Calculated properties

## SiO₂ (I4₁/amd)
MACE-MPA-0+D3(BJ) (machine-learned potential) results
energy relative to the P3221 phase: 185.4 meV atom⁻¹